Simulation summary

| crystal | symmetry | functional | result |
|---|---|---|---|
| DyTaO4 | C2/c | r2SCAN shifted to the HSE06 gap | principal refractive index at 589 nm (54° from a) 2.04; refractive index at 589 nm for light polarized along b 2.04; n(589 nm) at 13° from c 2.14 |
| LiAc4AuO8 | Cmmm, orthorhombic | r2SCAN shifted to the HSE06 gap | index of refraction along a at a wavelength of 589 nm 2.14; refractive index at 589 nm for light polarized along b 1.99; c-axis refractive index at 589 nm 2.14 |
| AgScMo2O8 | P-3m1, trigonal | r2SCAN shifted to the HSE06 gap | refractive index at 589 nm (E ⊥ c) 2.02; c-axis refractive index at 589 nm 2.04 |
| LaErS3 | Pnma, orthorhombic | r2SCAN shifted to the HSE06 gap | index of refraction along a at a wavelength of 589 nm 2.76; refractive index at 589 nm for light polarized along b 2.75; c-axis refractive index at 589 nm 2.70 |
| FrAlPo2 | C2/c, monoclinic | r2SCAN+rVV10 shifted to the HSE06 gap | index of refraction at 589 nm approximately perpendicular to the bc-plane 2.63; refractive index at 589 nm for light polarized along b 2.76; n(589 nm) at 10° from c 2.82 |
| Mn3O2(BO3) | Pbam, orthorhombic | r2SCAN+U shifted to the HSE06 gap | index of refraction along a at a wavelength of 589 nm 3.05; refractive index at 589 nm for light polarized along b 2.44; c-axis refractive index at 589 nm 3.99 |
| BaCa2ZnF8 | P-1, triclinic | r2SCAN shifted to the HSE06 gap | principal refractive index at 589 nm (25° from a) 1.48; refractive index at 589 nm in a direction 28° from the b axis 1.48; n(589 nm) at 15° from c 1.49 |
| Rb3SmTm2S6 | C2/m, monoclinic | r2SCAN+rVV10 shifted to the HSE06 gap | n(589 nm, E ⊥ ab) 2.17; refractive index at 589 nm for light polarized along b 2.28; index of refraction along a at a wavelength of 589 nm 2.28 |
| MgV2O6 | Amm2, orthorhombic | r2SCAN shifted to the HSE06 gap | index of refraction along a at a wavelength of 589 nm 2.04; refractive index at 589 nm for light polarized along b 1.86; c-axis refractive index at 589 nm 2.03 |
| TlSnBrF2 | P2_1/m, monoclinic | r2SCAN+rVV10 shifted to the HSE06 gap | refractive index at 589 nm for light polarized along b 2.12; n(589 nm) at 47° from c 2.13; principal refractive index at 589 nm (36° from a) 2.27 |
| NaCm(CO3)2 | Pmc2_1, orthorhombic | r2SCAN shifted to the HSE06 gap | index of refraction along a at a wavelength of 589 nm 1.77; refractive index at 589 nm for light polarized along b 1.74; c-axis refractive index at 589 nm 1.64 |
| CsCd2ScBr8 | C2/m, monoclinic | r2SCAN+rVV10 shifted to the HSE06 gap | refractive index at 589 nm for light polarized along b 1.91; principal refractive index at 589 nm (25° from a) 1.92; n(589 nm) at 13° from c 1.96 |
| C28H26N4O8 | P-1, triclinic | r2SCAN+rVV10 shifted to the HSE06 gap | principal refractive index at 589 nm (32° from a) 1.51; n(589 nm) at 23° from c 1.89; refractive index at 589 nm in a direction 60° from the b axis 1.96 |
| Rb2Mg3HgF12 | R-3m | r2SCAN shifted to the HSE06 gap | refractive index at 589 nm (E ⊥ c) 2.30; c-axis refractive index at 589 nm 2.50 |
| C2H10Co2F4N2O6P2 | C2/c | r2SCAN+rVV10 shifted to the HSE06 gap | refractive index at 589 nm for light polarized along b 1.49; n(589 nm) at 37° from c 1.51; principal refractive index at 589 nm (40° from a) 1.53 |
| C7H8ClNO2 | P21/c | r2SCAN+rVV10 shifted to the HSE06 gap | refractive index at 589 nm for light polarized along b 1.69; principal refractive index at 589 nm (26° from a) 1.77; n(589 nm) at 18° from c 1.93 |
| CaScAsO | Pmma, orthorhombic | r2SCAN shifted to the HSE06 gap | index of refraction along a at a wavelength of 589 nm 3.31; refractive index at 589 nm for light polarized along b 2.38; c-axis refractive index at 589 nm 2.87 |
| Co5RhO8 | R-3m, rhombohedral | r2SCAN+U shifted to the HSE06 gap | refractive index at 589 nm (E ⊥ c) 2.51; c-axis refractive index at 589 nm 2.58 |
| FrMg4Bi2Sb | P4/mmm, tetragonal | r2SCAN+rVV10 shifted to the HSE06 gap | refractive index at 589 nm (E ⊥ c) 3.68; c-axis refractive index at 589 nm 3.71 |
| CaOs2O6 | P-31m, trigonal | r2SCAN shifted to the HSE06 gap | refractive index at 589 nm (E ⊥ c) 3.02; c-axis refractive index at 589 nm 2.28 |
| RbNpI4 | P-1, triclinic | r2SCAN+rVV10 shifted to the HSE06 gap | n(589 nm) at 16° from c 1.91; refractive index at 589 nm in a direction 24° from the b axis 2.00; principal refractive index at 589 nm (24° from a) 2.07 |
| NaTl3Cr2O8 | P-3m1, trigonal | r2SCAN shifted to the HSE06 gap | refractive index at 589 nm (E ⊥ c) 2.32; c-axis refractive index at 589 nm 2.30 |
| PaOBr3 | C2/m, monoclinic | r2SCAN+rVV10 shifted to the HSE06 gap | n(589 nm) at 18° from c 2.05; refractive index at 589 nm for light polarized along b 2.11; principal refractive index at 589 nm (10° from a) 2.34 |
| K2GeTeO6 | R3 | r2SCAN shifted to the HSE06 gap | refractive index at 589 nm (E ⊥ c) 1.78; c-axis refractive index at 589 nm 1.74 |